First-principles data

## L12 Zr3Al
revPBE results
average DOS within approximately ±0.2 eV of the Fermi level: 0.721 states/eV per atom

## tetragonal SnHfO4 [P-421m, no. 113]
SevenNet-l3i5 (machine-learned potential) results
shear modulus (VRH average): 87.10 GPa
VRH Young's modulus: 227.1 GPa
second-order elastic constant C11: 238.5 GPa
second-order elastic constant C12: 166.2 GPa
second-order elastic constant C13: 143.3 GPa
second-order elastic constant C33: 377.4 GPa